Q: What does PBEsol give for tetragonal HfSn3O8 [P-42m] (under 6 GPa pressure)?
A: The hole mass (harmonic mean over directions) is 1.357 m_e.

Task: estimate the PBE result for tetragonal InNaO [P4/mmm] (+0.75% equibiaxial strain in (001)).
Answer: density of states within about 0.2 eV of the Fermi level 0.220 states/eV per atom, mean Fermi velocity 5.233 10⁵ m/s, energy relative to the unstrained cell 0.240 meV/atom and mean in-plane stress, positive in tension 0.532 GPa

Q: What does PBEsol give for orthorhombic GaAlNAs [Pmm2]?
A: The volume is 16.0 Å³/atom.

Q: What does LDA give for hexagonal CrVAs2Cl2 [P-6m2]?
A: The net magnetic moment is 0.07 μB/atom.

Q: What does EAM (force field) give for rhombohedral Ta2MoCo9 [R3m] (-1.6% equibiaxial strain in (0001))?
A: The energy relative to the unstrained cell is 7.689 meV/atom and the mean in-plane stress, positive in tension is -6.537 GPa.

Q: What does PW91 give for monoclinic AuIn3 [C2/m] (-0.75% equibiaxial strain in (001))?
A: The volume is 25.3 Å³/atom.

Q: What does PBE give for cubic LuTbMn4 [F-43m] (remark: doubtful)?
A: The density of states within about 0.2 eV of the Fermi level is 1.285 states/eV per atom, the spin polarisation near the Fermi level is 35.09 % and the largest spin moment on one atom is 6.927 μB.

Task: estimate the PBEsol result for rhombohedral InAl2B2N5 [R3m].
Answer: mean electron effective mass 0.47 m_e